Calculated properties

According to HSE06, Cd$_{4}$Ag$_{4}$Bi$_{3}$Sb [I4mm] (at the lattice parameters of Mg$_{4}$Ag$_{4}$Bi$_{3}$Sb) has an electronic density of states near the Fermi level (within about 0.4 eV) of 0.278 states/eV per atom.
At the r²SCAN level, Mn$_{2}$NiPdAl$_{4}$ [Pmmm] shows an electronic density of states near the Fermi level (within about 0.4 eV) of 0.437 states/eV per atom, a near-E$_{F}$ spin polarization of 1.82 % and a largest on-site spin moment of 2.777 Bohr magnetons.
According to LDA, NbPt$_{3}$S$_{8}$ [P$\bar{3}$m1] (biaxially strained by +2.4% in the (0001) plane) has an electronic density of states near the Fermi level (within about 0.4 eV) of 0.253 states/eV per atom.
At the PBEsol level, Sn3Ge2Si [P3m1] (-1.5% biaxial strain in the (0001) plane) shows an electronic density of states near the Fermi level (within about 0.4 eV) of 0.177 states/eV per atom, a total energy per atom referenced to zero strain of 4.574 meV atom⁻¹ and a direction-averaged in-plane stress σ$_{ip}$ (positive for tension) of -1.712 GPa.
At the r²SCAN level, güggenite (MgCu$_{2}$O$_{3}$) (uniaxially strained by -1% along [100]) (remark: doubtful: the average over energy may be far from the value at the Fermi level itself, and can even change the other way) shows an electronic density of states near the Fermi level (within about 0.4 eV) of 0.348 states/eV per atom.
At the r²SCAN level, Ba$_{3}$Sr$_{3}$Pb$_{2}$SiGe$_{3}$ [C2] shows an electronic density of states near the Fermi level (within about 0.4 eV) of 0.368 states/eV per atom, a Hill shear modulus of 21.89 GPa, a Young's modulus (Voigt–Reuss–Hill average) of 53.94 GPa, an isotropic Poisson ratio (VRH) of 0.232, a longitudinal acoustic velocity (polycrystalline average) of 3.382 km s⁻¹ and an aggregate shear-wave velocity V$_{S}$ of 1.998 km s⁻¹.
According to PBEsol, Sr4Co5Pd3Sn2Ge6 [Fmm2] has an electronic density of states near the Fermi level (within about 0.4 eV) of 0.742 states/eV per atom, a near-E$_{F}$ spin polarization of -3.45 % and a largest on-site spin moment of 0.809 Bohr magnetons.
According to revTPSS, TiMo$_{2}$Si$_{3}$C$_{6}$ [P3m1] has an electronic density of states near the Fermi level (within about 0.4 eV) of 0.321 states/eV per atom.
According to HSE06, Ti4CoNi3 [Cm] (Cm order with 50% unlike pairs) has an electronic density of states near the Fermi level (within about 0.4 eV) of 0.487 states/eV per atom.
According to r2SCAN+rVV10, Ta$_{2}$VSnSe$_{8}$ [P3m1] (uniaxially strained by -3% along [11$\bar{2}$0]) has an electronic density of states near the Fermi level (within about 0.4 eV) of 0.411 states/eV per atom, a near-E$_{F}$ spin polarization of 30.11 %, a largest on-site spin moment of 1.457 Bohr magnetons, a total energy per atom referenced to zero strain of 7.220 meV atom⁻¹ and a tension-positive uniaxial stress of -3.595 GPa.
According to r²SCAN, SrPtSn [P213] (on the lattice of SrPtGe) has an electronic density of states near the Fermi level (within about 0.4 eV) of 0.319 states/eV per atom.
According to vdW-DF2, Au$_{6}$Sn$_{2}$Bi$_{3}$Sb [Amm2] (+1.6% axial strain along [001] at fixed cross-section) has an electronic density of states near the Fermi level (within about 0.4 eV) of 0.423 states/eV per atom.
According to r²SCAN, Fe$_{6}$Al$_{2}$GaB$_{6}$ [C2/m] has an electronic density of states near the Fermi level (within about 0.4 eV) of 0.220 states/eV per atom, a near-E$_{F}$ spin polarization of 11.29 % and a largest on-site spin moment of 1.595 Bohr magnetons.
At the LDA level, Hf$_{3}$TiSe$_{5}$Te$_{3}$ [P3m1] (uniaxially strained by +2.4% along [1$\bar{1}$00]) shows an electronic density of states near the Fermi level (within about 0.4 eV) of 0.310 states/eV per atom.
At the r²SCAN level, Hf3TiP4 [P-6m2] (P-6m2 order with 0% unlike pairs) shows an electronic density of states near the Fermi level (within about 0.4 eV) of 0.309 states/eV per atom and a relative energy vs. P3m1 ordering of 1.955 meV atom⁻¹.
At the r²SCAN level, V$_{11}$Mo [Immm] (+1.5% axial strain along [010] at fixed cross-section) shows an electronic density of states near the Fermi level (within about 0.4 eV) of 1.502 states/eV per atom, a total energy per atom referenced to zero strain of 2.734 meV atom⁻¹ and a tension-positive uniaxial stress of 4.202 GPa.